Calculated properties

compound & space group & method & net spin moment [μB per atom] \\
\hline
GaVO$_3$ & R-3 & r2SCAN meta-GGA & 0.40 \\